[DFT (LDA)] SrMg2I6 (C2/m), sheet, 2-layer slab: E_vac − E_CBM = 2.97 eV